{"formula": "LiScGeS4", "sg": "No. 91", "xc": "r2SCAN+rVV10", "crystallographic density D_x [g/cm3]": 3.05, "ΔE vs. competing phases [meV per atom]": 95, "E_coh per atom [eV per atom]": 4.40}
{"formula": "TiH", "sg": "Fm-3m", "xc": "r²SCAN", "crystallographic density D_x [g/cm3]": 4.46, "ΔE vs. competing phases [meV per atom]": 57, "E_coh per atom [eV per atom]": 3.87, "DOS at E_F [per eV per atom]": 0.78}
{"formula": "AlVBO4", "sg": "No. 91", "xc": "r2SCAN+U", "crystallographic density D_x [g/cm3]": 4.49, "ΔE vs. competing phases [meV per atom]": 236}
{"formula": "FeSO4·5H2O", "sg": "No. 2", "xc": "r2SCAN+rVV10", "crystallographic density D_x [g/cm3]": 2.28, "ΔE vs. competing phases [meV per atom]": 8, "E_coh per atom [eV per atom]": 3.92, "observed": "density = 2.2 g/cm³ (triclinic)"}
{"formula": "Cu3WO6", "sg": "No. 148", "xc": "r2SCAN+U", "crystallographic density D_x [g/cm3]": 7.43, "ΔE vs. competing phases [meV per atom]": 114, "observed": "Cu3WO6 (Pa-3): density = 6620 kg/m³"}
{"formula": "Ni2Pd16B3", "sg": "No. 12", "xc": "r²SCAN", "crystallographic density D_x [g/cm3]": 10.71, "ΔE vs. competing phases [meV per atom]": 44, "E_coh per atom [eV per atom]": 4.60, "DOS at E_F [per eV per atom]": 0.42}
{"formula": "HfWO4", "sg": "No. 2", "xc": "r2SCAN+U", "crystallographic density D_x [g/cm3]": 8.72, "ΔE vs. competing phases [meV per atom]": 146}
{"formula": "B2O3", "sg": "No. 1", "xc": "r2SCAN+rVV10", "crystallographic density D_x [g/cm3]": 1.45, "ΔE vs. competing phases [meV per atom]": 71, "E_coh per atom [eV per atom]": 6.74, "observed": "B2O3 (amorphous): density = 1812 kg/m³ (298 K); B2O3 (phase not stated): cohesive energy = 6.18 eV per atom"}